## gas-phase reaction [In(NMe2)]2 → 2 In(NMe2)
a collision-limit estimate on PBE0-D3(BJ) results
remark: not checked against measurements
log10 of an upper bound on the high-pressure rate constant in s⁻¹ (200 °C): 6.4
log10 of an upper bound on the high-pressure rate constant in s⁻¹ (300 °C): 8.5
log10 of an upper bound on the high-pressure rate constant in s⁻¹ (400 °C): 9.9

## gas-phase reaction NbF5(PH3) → NbF5 + PH3
a collision-limit estimate on r2SCAN-D4//PBE0-D3(BJ) results
remark: not checked against measurements
log10 of an upper bound on the high-pressure rate constant in s⁻¹ (200 °C): 12.1
log10 of an upper bound on the high-pressure rate constant in s⁻¹ (300 °C): 13.0

## gas-phase reaction Hf(NMe2)3(OCH2CF3) → Hf(NMe2)3 + OCH2CF3
a collision-limit estimate on PBE0-D3(BJ) results
remark: not checked against measurements
log10 of an upper bound on the high-pressure rate constant in s⁻¹ (200 °C): -35.4
log10 of an upper bound on the high-pressure rate constant in s⁻¹ (300 °C): -25.7
log10 of an upper bound on the high-pressure rate constant in s⁻¹ (400 °C): -18.9

## gas-phase reaction Hf(NMe2)3(OEt) → Hf(NMe2)3 + OEt
a collision-limit estimate on ωB97M-V//PBE0-D3(BJ) results
remark: not checked against measurements
log10 of an upper bound on the high-pressure rate constant in s⁻¹ (200 °C): -36.8
log10 of an upper bound on the high-pressure rate constant in s⁻¹ (300 °C): -27.0
log10 of an upper bound on the high-pressure rate constant in s⁻¹ (400 °C): -20.1